Computed values

Crystal & Case & Functional & Remark & Log10 of the rate of crossing the barrier in s⁻¹ (from the gas at 1 Torr, per free site, 100 °C) & Log10 of the rate of crossing the barrier in s⁻¹ (from the gas at 1 Torr, per free site, 200 °C) & Log10 of the rate of crossing the barrier in s⁻¹ (from the gas at 1 Torr, per free site, 300 °C) & Log10 of the rate of crossing the barrier in s⁻¹ (from the gas at 1 Torr, per free site, 400 °C) & Log10 of the rate constant of crossing the barrier in s⁻¹ (from the adsorbed state, 100 °C) & Log10 of the rate constant of crossing the barrier in s⁻¹ (from the adsorbed state, 200 °C) \\
\hline
α-cristobalite SiO$_2$(101) at a hydroxyl coverage of 4.9 nm⁻² (one OH per silanol Si) & reaction O-SiMeCl2* + NH3 → O-SiMeCl(NH2)* + HCl (co-reactant's ligand exchange; following O-H* + SiMeCl3 → O-SiMeCl2* + HCl; the grafted Si is bonded to one O of the surface), periodic cell with a 1.63 nm² cross section & transition-state theory on HSE06-D3(BJ)//r2SCAN+rVV10 & r2SCAN+rVV10 missed its lab check on barriers; the products lie above the transition state & -1.0 & -0.6 & -0.4 & -0.2 & 0.1 & 2.3 \\